Computed values

| Compound | Theory | Remark | Result |
|---|---|---|---|
| Co(0001)/Si2N2O(110) (sinoite type) interface | r2SCAN+rVV10 | this method failed its lab check | work of separation (WoS) 2.05 J m-2; interfacial work of adhesion (bounded above by 2γ of the metal) 2.05 J m-2; contact angle (CA) 101 ° |
| film of trigonal GeO2(10-10) on orthorhombic AlGaN2(100) [wurtzite (11-20)] | r2SCAN+rVV10 | - | work of interfacial separation 3.55 J m-2; minimum distance across the interface d_min 1.82 Å; interface dipole potential step ΔV 0.93 eV |
| Nb(110) on MgF2(110) (rutile structure) | r2SCAN+rVV10 | this method failed a lab check: a work of adhesion's change between two substrates | work of separation (WoS) 0.83 J m-2; interfacial work of adhesion (bounded above by 2γ of the metal) 0.83 J m-2; contact angle (CA) 132 ° |
| Ru(0001) on La-ended La2SiO5(010) (X1 oxyorthosilicate structure) | r2SCAN+rVV10 | this method failed a lab check: a work of adhesion's change between two substrates | work of separation (WoS) 1.21 J m-2; interfacial work of adhesion (bounded above by 2γ of the metal) 1.21 J m-2; contact angle (CA) 129 ° |
| Sn(100) on VN(110) (rock salt structure) | r2SCAN+rVV10 | - | work of separation (WoS) 1.80 J m-2; interfacial work of adhesion (bounded above by 2γ of the metal) 1.19 J m-2; contact angle (CA) 0 °; film–substrate separation 2.23 Å |
| film of fcc Pd(111) on delafossite PtCoO2(0001) | r2SCAN+rVV10 | - | work of interfacial separation 5.12 J m-2; minimum distance across the interface d_min 2.75 Å; interfacial contact potential -0.02 eV |
| film of fcc Pt(111) on hexagonal Nb2GaC(0001) | r2SCAN+rVV10 | - | work of interfacial separation 5.98 J m-2; minimum distance across the interface d_min 2.52 Å; interfacial contact potential 1.08 eV |
| NiAl(110)/YSi(111) (CrB type) interface | r2SCAN+rVV10 | - | work of separation (WoS) 2.33 J m-2; interfacial work of adhesion (bounded above by 2γ of the metal) 2.33 J m-2; contact angle (CA) 80 °; film–substrate separation 2.01 Å |
| film of hexagonal HfB2(10-11) on tetragonal HfO2(100) | r2SCAN+rVV10 | this method failed a lab check: work of separation | work of interfacial separation 2.00 J m-2 |
| film of monoclinic Ba3As14(001) on monoclinic MgWO4(010) | r2SCAN+rVV10 | - | work of interfacial separation 0.21 J m-2; minimum distance across the interface d_min 2.87 Å; interface dipole potential step ΔV -0.44 eV |
| W(110)/V-terminated V3Si(111) (A15 type) interface | r2SCAN+rVV10 | - | work of separation (WoS) 4.93 J m-2; interfacial work of adhesion (bounded above by 2γ of the metal) 4.93 J m-2; contact angle (CA) 75 °; film–substrate separation 1.91 Å |
| Fm-3m Al(111) on Pm-3m SrHg(111) | r2SCAN+rVV10 | - | work of interfacial separation 1.44 J m-2; minimum distance across the interface d_min 2.80 Å; interfacial contact potential 1.02 eV |
| film of half-Heusler YNiSb(110) on tetragonal Ga2AsP(112) [zincblende (110)] | r2SCAN+rVV10 | - | work of interfacial separation 1.41 J m-2; minimum distance across the interface d_min 2.30 Å; interface dipole potential step ΔV -1.05 eV |
| film of L10 NbIr(100) on mullite-type Bi2Al4O9(010) | r2SCAN+rVV10 | this method failed a lab check: work of separation | work of interfacial separation 2.51 J m-2 |
| film of cubic HfO2(110) on cubic TlBr(110) | r2SCAN+rVV10 | - | work of interfacial separation 0.65 J m-2; minimum distance across the interface d_min 2.54 Å; interface dipole potential step ΔV -0.32 eV |
| film of tetragonal Ga2Te5(101) on cubic Ar(111) | r2SCAN+rVV10 | - | work of interfacial separation 0.09 J m-2; minimum distance across the interface d_min 3.76 Å; interface dipole potential step ΔV 0.15 eV |